DFT results

Bi2IrS4Br (C2/m) was studied in r2SCAN+rVV10, where its calculated Eg^dir (with SOC) equals 1.29 eV.
SrPd3Hf4O12 (Im-3) was studied in r2SCAN, where its calculated Eg^dir (with SOC) equals 1.48 eV.
Li2Ti2CoRhSn2 (P-4m2) was studied in r2SCAN, where its calculated Eg^dir (with SOC) equals 1.28 eV.
Within r2SCAN+rVV10, Rb2ScInTe4 (I-42m) is found to have a calculated Eg^dir (with SOC) of 2.10 eV.
Within r2SCAN+rVV10, C16H8F4I2N2S (C2/c) is found to have a calculated Eg^dir (with SOC) of 3.02 eV.
Within r2SCAN+rVV10, MgHgSe2 (Pmn21) is found to have a calculated Eg^dir (with SOC) of 0.80 eV.
Within r2SCAN+rVV10, K3IBr2 (P-3m1) is found to have a calculated Eg^dir (with SOC) of 4.02 eV.
Ac3Ga5SiO14 (P3) was studied in r2SCAN, where its calculated Eg^dir (with SOC) equals 4.06 eV.
Y2ZnTe4 (Pnma) was studied in r2SCAN+rVV10, where its calculated Eg^dir (with SOC) equals 0.99 eV.
Within r2SCAN, Tl2Zr(AsO4)2 (P-3) is found to have a calculated Eg^dir (with SOC) of 4.02 eV.
LiSrPaSe4 (Imma) was studied in r2SCAN+rVV10, where its calculated Eg^dir (with SOC) equals 1.32 eV.
CsKThF6 (P-31c) was studied in r2SCAN, where its calculated Eg^dir (with SOC) equals 6.72 eV.
In3SnI5 (P21/c) was studied in r2SCAN+rVV10, where its calculated Eg^dir (with SOC) equals 1.97 eV.
LiBiP2O7 (P21) was studied in r2SCAN, where its calculated Eg^dir (with SOC) equals 4.03 eV.
Li3Ca2PaS6 (C2/m) was studied in r2SCAN, where its calculated Eg^dir (with SOC) equals 2.27 eV.
LiTl2TaS4 (C2) was studied in r2SCAN+rVV10, where its calculated Eg^dir (with SOC) equals 2.17 eV.
CoPaTe2 (P1) was studied in r2SCAN+rVV10, where its calculated Eg^dir (with SOC) equals 0.47 eV.
Within r2SCAN, KAgAu2F8 (I-4) is found to have a calculated Eg^dir (with SOC) of 1.82 eV.
BiRhBr6 (C2) was studied in r2SCAN+rVV10, where its calculated Eg^dir (with SOC) equals 1.43 eV.
HfZr2Se6 (P-3m1) was studied in r2SCAN+rVV10, where its calculated Eg^dir (with SOC) equals 1.20 eV.
Within r2SCAN+rVV10, RaPb5S6 (C2/m) is found to have a calculated Eg^dir (with SOC) of 0.87 eV.
Within r2SCAN+rVV10, BiSbO3 (R-3) is found to have a calculated Eg^dir (with SOC) of 2.63 eV.
Within r2SCAN+rVV10, Cs2PdI6 (I4/mmm) is found to have a calculated Eg^dir (with SOC) of 0.69 eV.
Within r2SCAN+rVV10, CaPb2O2Cl2 (C2/m) is found to have a calculated Eg^dir (with SOC) of 2.79 eV.